Computed values

According to DFT-HSE06, a (100)-oriented surface of Rb2N3I (P4/mbm, no. 127) (film thickness 12.4 Å) has a mean distance to the nearest neighbour of 2.228 Å, a distance between the film's outermost nuclei of 10.74 Å and a shortest distance between two atoms of 1.160 Å.
At the rSCAN level, a (11-20)-oriented surface of copper(I) hydride (P6_3mc, no. 186) (film thickness 8.5 Å) (remark: doubtful: it includes the strain energy of another functional's geometry) shows a surface energy of 0.51 J/m2.